First-principles data

The reaction O-H* + HfCl4 → O-HfCl3* + HCl at a full inhibitor layer of butanoic acid (bound by nPrCOOH + OH* → C4H7O2* + H2O; 3.4 per nm²) on a-SiO2 with a surface OH coverage of 4.1 per nm² (lateral cell area: 1.45 nm²) was studied in HSE06-D3(BJ)//r²SCAN+rVV10 (remark: not checked against measurements; from a constrained structure, not a true saddle; one patch of a glass that a learned potential made; the slab has a lower form), where its transition-state energy (relative to the separated reactants) equals 0.49 eV, its activation barrier (from the adsorbed state) equals 2.13 eV and its shift of the transition-state energy by the inhibitor (inhibited less uninhibited surface, each at its best site) equals 1.22 eV.